Formula & System & Method & Remark & Bader charge of Zr (with the core hole, counting its charge) [e] \\
\hline
bare monoclinic ZrO2(-111) & surface Zr atom (bonded to 6 O and H, and to C of the adsorbate; 1.5 Å below the adsorbate-free surface's top heavy atom) beside intact adsorbed Hf(NEtMe)4, coverage 0.75 per nm² & r2SCAN on r2SCAN+rVV10 geometries & less sure, as electrons probably drifted into a level that the hole pulls down & 2.63 \\